First-principles data

* RhPtZn2 (Fm-3m, No. 225): r2SCAN meta-GGA Tc (μ* = 0.10) 0.00 K, Tc (μ* = 0.16) 0.00 K